Simulation summary

Within r2SCAN meta-GGA, Li3CuGa4S8 (P-4) is found to have an atomic volume of 19.5 Å³ per atom.

Hf2Si3 (P2/m) was studied in r2SCAN meta-GGA, where its atomic volume equals 17.8 Å³ per atom.

V2Tc (P-3m1) was studied in r2SCAN meta-GGA, where its atomic volume equals 13.4 Å³ per atom.

NbB2 (C2/m) was studied in r2SCAN meta-GGA, where its atomic volume equals 9.4 Å³ per atom.